## Si–Si bond scission in SiH$_{3}$-SiH$_{3}$ (Si cluster model) by aqueous H$_{2}$F$_{3}$⁻, 3 further explicit waters, etchant at 1 mol/L, an alternative to the lowest path found, associative path
r2SCAN-D4/SMD//B3LYP-D4 results
remark: this method missed its lab check
free energy of activation ΔG$_{act}$ (25 °C, max. rise from reactants or any prior minimum): 93.8 kJ/mol